Calculated properties

crystal & space group & system & functional & remark & result \\
\hline
trigonal InAlNSb & P3m1, no. 156 & neutral vacancy on the aluminum sublattice, pure-element reservoirs, 36-atom supercell & PBEsol & doubtful & E_form 1.06 eV \\
rhombohedral Na2Li4InSb & R-3m, no. 166 & neutral antimony-on-lithium antisite (next to 3 In, 6 Li, 4 Na and 1 Sb), supercell of 32 atoms & PBEsol & - & mean outward relaxation of the nearest neighbours around the defect 0.044 Å; largest displacement of a host atom 0.448 Å \\
orthorhombic Y3Sc2InN6 & Pmm2, no. 25 & neutral vacancy on the nitrogen sublattice (site 4 of 6), supercell of 24 atoms & PBEsol & - & mean outward relaxation of the nearest neighbours around the defect 0.045 Å; largest displacement of a host atom 0.116 Å \\
monoclinic Ta2WC3 & P21/m, no. 11 & neutral vacancy on the tungsten sublattice, pure-element reservoirs, 24-atom supercell & MACE-MPA-0 (machine-learned potential) & - & E_form 1.77 eV \\